Computed values

When N on O's site in amorphous Ga2O3 (at an O site originally bonded to Ga at 1.81 Å, Ga at 1.89 Å, Ga at 1.90 Å) is calculated with r²SCAN (remark: a learned potential made the glass; not checked against measurements, and a related check on crystals missed; a single hole may be bound too weakly; one site in one model), the effective correlation energy U is 0.24 eV.

We ran HSE on Se on a lattice site in diamond-cubic Ge (No. 227) (chemical potentials referenced to the elemental phases) (remark: an unsure finite-size correction; not checked against measurements) and found that its formation energy with the Fermi level at midgap is 1.46 eV, its stable charge state q at midgap E$_F$ is 1 e, its E$_f$(q = +2, E$_F$ = E$_{VBM}$) is 0.80 eV, its E$_f$(q = +1, E$_F$ = E$_{VBM}$) is 1.08 eV and its E$_f$(q = 0, E$_F$ = E$_{VBM}$) is 1.67 eV.

We ran r2SCAN+rVV10 on an adatom of Ni on free-standing monolayer h-BN (remark: not checked against measurements) and found that its neutral defect formation energy referenced to fcc Ni is 4.19 eV.

We ran r2SCAN-D4//ωB97X-D3(BJ) on gas-phase negative ion formation via e⁻ + NbF$_3$ → NbF$_2$⁻ + F (remark: not checked against measurements; a ground state's spin is unsure) and found that its thermodynamic threshold energy at 0 K is 5.04 eV.

We ran HSE on oxygen vacancy near the a-ZrO$_2$/a-Al$_2$O$_3$ interface (at a depth of 3.1 Å in amorphous ZrO$_2$ from interface 2, 2-fold coordinated by Zr) (remark: one site in one model) and found that its total spin magnetization in charge state +2 is 0.00 μ_B and its shortest Zr–Zr internuclear distance across the vacancy with defect charge q = +2 is 4.62 Å.

We ran LAK on r2SCAN geometries on an O atom (bonded to 1 In and 2 Ga; 2.77 Å from the defect) at an O vacancy holding one H (charge -1; as H on metal; the missing O was bonded to 1 Ga and 2 Zn; nearest metals Ga at 1.8 Å, Zn at 2.1 Å, Zn at 2.6 Å, In at 2.9 Å and Ga at 3.1 Å) in amorphous InGaZnO$_4$ with a low mass density of 5.53 g cm⁻³ (remark: such values missed their lab check; a learned potential made the glass; the structure isn't a minimum in HSE06; it may ionize in a larger cell; metals trap two of the electrons, and in HSE06 such forms are almost never as stable as charge +1; includes a lasting rearrangement of the glass) and found that its ¹⁷O QCC (C_Q) is 4.50 MHz.

When a C atom (bonded to N and 2 C; 2.8 Å above the adsorbate-free surface's top heavy atom) of intact adsorbed benzotriazole on (0001) face of ruthenium with 25% of its hcp hollows filled by oxygen in a 2×2 superstructure (surface concentration Γ = 0.99 nm⁻²) is calculated with r2SCAN on r2SCAN+rVV10 geometries, the Bader effective charge of carbon in the ground state is 0.37 e, the final-state Bader charge of C, including the core-hole charge is -0.81 e and the number of electrons gained by the adsorbate on core-hole formation from Bader analysis, which overestimates the charge transfer is 0.82.

We ran a mean-field microkinetic model on rev-vdW-DF2 (worse than guessing on published processes) on the IrCl₃/Si₂H₆ thermal ALD process for IrSi on Si-terminated IrSi(011) (b < a < c) (doses: 10 Pa for 2 s then 100 Pa for 10 s, with 5 s purges) (remark: this model missed its lab check; growth from the precursor alone may be false; some by-products' volatility is assumed; saturation is unsure, as dense layers rebuild the surface; unlimited, CVD-like growth from an endless supply of gas, off the film's composition; the amount may depend on the film's assumed reach; growth may be false, as a reactant would probably just condense) and found that its net Ir GPC at 300 °C is 180 atoms/nm² and its net Si GPC at 300 °C is 310 atoms/nm².

We ran optB88-vdW//rev-vdW-DF2 on the dissociation of adsorbed OH into adsorbed H and O on the Ni-terminated δ-Ni$_2$Si(100) surface (lattice parameters b < a < c) (remark: not checked against measurements) and found that its Δ$_r$E for separately adsorbed species is 0.13 eV.

We ran r2SCAN+rVV10//rev-vdW-DF2 on *CH$_2$ + *O → *CH + *OH on Ir(211) (remark: not checked against measurements) and found that its Δ$_r$E for separately adsorbed species is -0.19 eV.

We ran HSE on a Si-on-Zn substitution in zinc-blende ZnSe (chemical potentials referenced to the elemental phases) (remark: not checked against measurements) and found that its formation energy with the Fermi level at midgap is 2.14 eV, its stable charge state q at midgap E$_F$ is 2 e, its E$_f$(q = +2, E$_F$ = E$_{VBM}$) is -0.28 eV and its E$_f$(q = 0, E$_F$ = E$_{VBM}$) is 3.35 eV.

When the Σ65 (740)[001] symmetric tilt grain boundary in fcc Rh is calculated with r²SCAN, the closest Rh-Rh approach is 2.38 Å.